crystal & space group & theory & incompressibility [GPa] \\
\hline
NaPt$_5$Be$_4$ intermetallic & P4/mmm, #123 & DFT (r2SCAN) & 157 \\